According to r2SCAN, against HSE06's band edges, an As substitutional on N in MgB9N [R-3m, no. 166] has a donor ionization energy of 2.19 eV, a trap depth of the deepest defect level, relative to the nearest band edge of 0.18 eV, a defect emission peak energy of 1.68 eV and a classical carrier capture barrier ΔEb of 1.39 eV.
At the r2SCAN meta-GGA level, Sr3Rh2O7 [Pbcn] (remark: the magnetic order is undecided) shows a magnetization M of 0.17 μB per atom.
According to r2SCAN meta-GGA, Nb4SnSr23O32 [Cm, no. 8] has a magnetization M of 0.00 μB per atom.
According to r2SCAN meta-GGA, BeGeN2 [Pmc21, no. 26] has a hydrogenic donor ionization energy ED of 54.9 meV, a donor Bohr radius of 14.3 Å and an effective static dielectric constant seen by a point charge of 9.2.